Simulation summary

DFT (LDA) predicts that A15 V3Si (Pm-3n, no. 223) has a DOS near EF (about ±0.2 eV) of 1.564 states/eV per atom.

DFT (LDA) gives HfZrSe2Te2 (P2/m, no. 10) a DOS near EF (about ±0.2 eV) of 0.153 states/eV per atom.

DFT-PBEsol gives MgIr2Sn (Fm-3m, no. 225) a DOS near EF (about ±0.2 eV) of 0.469 states/eV per atom and a Fermi velocity averaged over the Fermi surface of 3.360 10⁵ m/s.

DFT-r2SCAN predicts that HfSnSe4 (P4/mmm) (at 1 GPa) has a DOS near EF (about ±0.2 eV) of 0.540 states/eV per atom.

PBEsol+SOC predicts that NaCl-type LaAs (-2% biaxial strain parallel to (001)) (remark: doubtful) has a DOS near EF (about ±0.2 eV) of 0.121 states/eV per atom.

DFT-PBE gives Mn6Hg2CN (P4/mmm, no. 123) a DOS near EF (about ±0.2 eV) of 0.658 states/eV per atom, a spin polarization near EF of -40.07 % and a maximum site-projected spin moment of 3.201 μB.

DFT-PBE predicts that HfWO4 (P4/mmm, no. 123) (uniaxial [001] strain of +0.75%) has a DOS near EF (about ±0.2 eV) of 0.737 states/eV per atom.

AM05 gives CuSiSb2 (P4/mmm, no. 123) (pressure: 2 GPa) a DOS near EF (about ±0.2 eV) of 0.490 states/eV per atom.